{"compound": "ordered Hf5Ta0.5Nb0.5Si10As2", "space_group": "No. 2", "method": "r2SCAN", "density [g/cm³]": 8.19, "energy above competing phases [meV/atom]": 28, "cohesive energy [eV/atom]": 5.68, "states at Fermi level [per eV per atom]": 0.16}
{"compound": "V-Mn-Ru compound V5Mn2Ru", "space_group": "No. 123", "method": "r2SCAN", "density [g/cm³]": 7.48, "energy above competing phases [meV/atom]": 45, "cohesive energy [eV/atom]": 4.73, "states at Fermi level [per eV per atom]": 0.38}
{"compound": "Ra2Zr6N9", "space_group": "P-3", "method": "r2SCAN", "density [g/cm³]": 4.85, "cohesive energy [eV/atom]": 6.32, "states at Fermi level [per eV per atom]": 0.08}
{"compound": "silver hafnium oxide (Ag2HfO3)", "space_group": "No. 12", "method": "r2SCAN", "density [g/cm³]": 8.16, "energy above competing phases [meV/atom]": 44, "cohesive energy [eV/atom]": 5.37}
{"compound": "lithium antimonate (LiSbO3)", "space_group": "No. 161", "method": "r2SCAN", "density [g/cm³]": 5.74, "cohesive energy [eV/atom]": 4.36}
{"compound": "Co2(TeO3)F2", "space_group": "No. 62", "method": "r2SCAN+U", "density [g/cm³]": 5.47, "energy above competing phases [meV/atom]": -21}
{"compound": "rhombohedral KNbO3", "space_group": "R3m", "method": "r2SCAN", "density [g/cm³]": 4.60, "energy above competing phases [meV/atom]": -65, "cohesive energy [eV/atom]": 5.92, "experimental value": "KNbO3 (rhombic, Amm2): density = 4.64 g/cm³"}
{"compound": "PdAuRe2N4", "space_group": "Pmmm", "method": "r2SCAN", "density [g/cm³]": 10.62, "energy above competing phases [meV/atom]": 340, "cohesive energy [eV/atom]": 4.99, "states at Fermi level [per eV per atom]": 0.24}
{"compound": "potassium gallium chromium nitride (K3GaCrN4)", "space_group": "No. 52", "method": "r2SCAN", "density [g/cm³]": 3.17, "energy above competing phases [meV/atom]": 74, "cohesive energy [eV/atom]": 3.51}
{"compound": "lanthanum gold antimonide (LaAuSb)", "space_group": "No. 194", "method": "r2SCAN", "density [g/cm³]": 9.34, "energy above competing phases [meV/atom]": 3, "cohesive energy [eV/atom]": 4.42, "states at Fermi level [per eV per atom]": 0.04}
{"compound": "rubidium gallium hydride (RbGaH3)", "space_group": "No. 2", "method": "r2SCAN", "density [g/cm³]": 2.91, "energy above competing phases [meV/atom]": 11, "cohesive energy [eV/atom]": 2.39}
{"compound": "lithium copper aluminum sulfide (LiCuAl2S4)", "space_group": "No. 4", "method": "r2SCAN", "density [g/cm³]": 2.76, "energy above competing phases [meV/atom]": 8, "cohesive energy [eV/atom]": 4.27}